formula, space group, method, remark, elastic stiffness coefficient c11 [GPa], elastic stiffness coefficient c12 [GPa], elastic stiffness coefficient c13 [GPa], elastic stiffness coefficient c33 [GPa], elastic stiffness coefficient c44 [GPa]
Au3 Mg2, "P-3m1, #164", SevenNet-0 (machine-learned potential), -, 97.09, 91.69, 50.76, 111.0, 14.24
VRuO3, R32, SevenNet-l3i5 (machine-learned potential), doubtful: it relaxed to a cell whose proportions differ from the given one's by over 8%, 134.6, 214.4, 226.8, 377.6, 23.41